Computed values

gas-phase dissociative ionization e⁻ + ZrCl4(PMe3) → ZrCl3(PMe3) + Cl⁺ + 2 e⁻; PBE0-D3(BJ)//ωB97X-D3(BJ) (remark: not checked against measurements); 0 K thermochemical limit for the reaction: 17.59 eV
dipolar dissociation (DD) channel e⁻ + TaI₂ → I⁻ + [TaI]⁺ + e⁻ (gas phase); B2GP-PLYP-D3(BJ)//ωB97X-D3(BJ) (remark: not checked against measurements; a ground state's spin is unsure); 0 K thermochemical limit for the reaction: 8.05 eV